A sheet of InSbTe3 was studied in r2SCAN (remark: doubtful), where its electron affinity equals 4.96 eV. Within PBE+D3(BJ), monoclinic HfPtSe2Te2 (Pm) is found to have a formation enthalpy of -0.65 eV atom⁻¹. A (110) film of SiO2 (about 12 Å thick) was studied in PBE, where its electron affinity equals 4.10 eV. Within PBE, In5AlP6 (Pm) is found to have an average distance from In to its 4 nearest neighbors of 2.570 angstrom. Within PBE, the point defect V_Bi^0 in cubic Nb6BiSb (Pm-3) (32-atom cell) is found to have a density of states within about 0.4 eV of the Fermi energy of 0.887 states/eV per atom. Within HSE06, zinc-blende BP(1 1 0) surface (12.8 Å film) is found to have a theoretical band gap Eg of 1.20 eV. Measurements on bulk BP (zinc blende, F-43m) find a band gap of 2.0 eV. A sheet of monoclinic InGaSSe (Cm) (1 layer) was studied in PET-MAD-S 1.6+D3(BJ) (machine-learned potential), where its energy of cleavage equals 0.29 J m-2. Within PBEsol, Zn substituting for Al in InAlO3 (R3c) (1 in 8) is found to have a substitution energy E_sub of 6.03 eV. tetragonal Si4C(1 0 0) surface (I-4m2) (7.0 Å film) was studied in PBEsol, where its density of states within about 0.2 eV of the Fermi energy equals 0.192 states/eV per atom. The point defect Cu_Al^0 in trigonal Cu3In2AlO6 (P-3m1) (48-atom cell, from the pure elements) was studied in MACE-MPA-0 (machine-learned potential), where its formation energy equals 5.38 eV. Within PET-OMAD-S+D3(BJ) (machine-learned potential), MgZnCl4 (C2/m) is found to have a formation enthalpy of -1.60 eV atom⁻¹. triclinic Ni4BiAs3P4 (P1) was studied in PET-OMat-S (machine-learned potential), where its atomic volume equals 15.7 Å^3/atom. delta-TiH2 (Fm-3m) was studied in r2SCAN, where its cell length a equals 4.409 angstrom, its ρ_calc equals 3.865 g/cm3, its ⟨dNN⟩ equals 1.909 angstrom and its closest atom–atom distance equals 1.909 angstrom. Experimentally, TiH2 (Fm-3m) has a = 4.44 Å (fcc, made by self-propagating combustion synthesis, X-ray diffraction) and a density of 3.75 g/cm³ (fcc). Within PBEsol, the point defect Ni_Co (next to 12 Co) in tetragonal FeCo3 (P4/mmm) (1 in 24) is found to have a substitution energy E_sub of -0.02 eV. hexagonal WSn2(0001) surface (P6222) (12.5 Å film) was studied in SCAN, where its workfunction equals 4.20 eV. Within r²SCAN+rVV10, rhombohedral LaY4N5(11-20) surface (R-3m) (5.3 Å film) is found to have a surface energy per unit area of 2.65 J m-2. A sheet of WMoO6 (Pmc21) (2 layers) was studied in HSE06@PBE, where its theoretical minimum vertical band gap equals 3.317 eV. Within PBEsol, SiC7 (Amm2) is found to have a theoretical band gap Eg of 1.63 eV. The (11-20) surface of Ge3C (R3m) (3.6 Å film) was studied in LDA, where its theoretical minimum vertical band gap equals 0.752 eV. Within AM05, monoclinic HfSnGe3SiN8 (Pm) (remark: doubtful) is found to have a reciprocal of the direction-averaged inverse hole effective mass of 1.399 m_e. orthorhombic In2AlN3 (Cmc21) was studied in PBE, where its ρ_calc equals 5.893 g/cm3, its ⟨dNN⟩ equals 2.039 angstrom, its cell length a equals 3.405 angstrom, its unit cell dimension b equals 17.92 angstrom, its length of lattice vector c equals 5.516 angstrom and its average distance from Al to its 4 nearest neighbors equals 1.943 angstrom. Within r2SCAN, monoclinic Zr3PtS4Te4 (Pm) is found to have a density of states within about 0.4 eV of the Fermi energy of 0.174 states/eV per atom. orthorhombic Hg5Se2Te3 (Imm2) was studied in PBE, where its cell length a equals 4.607 angstrom, its unit cell dimension b equals 23.01 angstrom, its length of lattice vector c equals 6.480 angstrom, its ρ_calc equals 7.463 g/cm3, its ⟨dNN⟩ equals 2.764 angstrom and its closest atom–atom distance equals 2.703 angstrom. monoclinic YSc2In3N6 (C2/m) was studied in PBEsol, where its cell length a equals 10.37 angstrom, its unit cell dimension b equals 4.633 angstrom, its length of lattice vector c equals 6.549 angstrom, its ρ_calc equals 6.770 g/cm3, its ⟨dNN⟩ equals 2.258 angstrom and its conventional-cell β equals 108.8 degrees.